{"compound": "AgTe2Se", "space_group": "I4mm", "system": "(112) surface, ending in AgTe over TeSe", "method": "r2SCAN+rVV10", "vacuum work function [eV]": 4.62}